Calculations on V_N near the HfO2/GaN(0001) interface (depth 1.5 Å in GaN, interface 1 = Ga-polar (0001) GaN meeting HfO2, 4 Ga nearest neighbours) with HSE06 (remark: one site in one model; the defect moves or rebonds away from this site; includes a wider rearrangement of the stack; not converged with the cell's size; this method missed its lab check) yield an energy of the +3/+1 transition level relative to the valence-band edge of GaN of 1.68 eV, a distance below the GaN CBM of the Fermi level at which charge states +3 and +1 have equal formation energy of 1.53 eV, a (+3/+1) charge transition level above the VBM of amorphous HfO2 of 2.74 eV and an E_c − E(+3/+1), amorphous HfO2 of 2.81 eV.
With TASK, we obtain for a V_O–N complex near the Al2O3/GaN(0001) interface (depth 1.1 Å in a-Al2O3 from interface 2 with the N face (000-1) of GaN) (remark: one site in one model; the same calculation in HSE06 missed its lab check) an energy of the 0/-1 transition level relative to the valence-band edge of GaN of 1.35 eV.
With r2SCAN, we obtain for a V_N–Cl complex near the SiO2/GaN(1-100) interface (z = 0.5 Å into GaN, with z = 0 at interface 1) (remark: one site in one model; includes a wider rearrangement of the stack; its depth differs with its charge; the same calculation in HSE06 missed its lab check) an energy of the +2/0 transition level relative to the valence-band edge of GaN of 1.76 eV.
Calculations on a Ga vacancy with added H near the interface of Al2SiO5 on GaN(0001) (3.5 Å into the GaN from interface 1, the Ga face, (0001), of GaN against Al2SiO5) with TASK (remark: one site in one model; a metastable level in HSE06; a broken-symmetry spin state; the same calculation in HSE06 missed its lab check) yield an energy of the +1/0 transition level relative to the valence-band edge of GaN of 0.08 eV.
With HISS, we obtain for an interstitial H atom near the interface of Si3N4 with GaN(1-100) (on the a-Si3N4 side, 4.6 Å from interface 2, bonds: 1 N at charge +1, 1 Si at charge -1) (remark: one site in one model; a metastable level in HSE06; the same calculation in HSE06 missed its lab check) an energy of the 0/-1 transition level relative to the valence-band edge of GaN of 1.92 eV.